First-principles data

Formula; Case; Theory; Hg charge in Knizia's intrinsic atomic orbital scheme [e]; Intrinsic atomic orbital charge on the malonate ligand [e]; OH ligand charge (IAO) [e]; IAO-derived charge of the aquo ligand [e]; net atomic charge of the most positive H from IAO population analysis [e]
[Hg(C3H2O4)(OH)(H2O)]- in aqueous media; "T-shaped, singlet, ligand bound by 1 carboxyl O; ligand, in any protonation state: malonate"; ωB97M-V/SMD//B3LYP-D4 with no outer waters; 1.34; -1.64; -0.65; -0.06; 0.409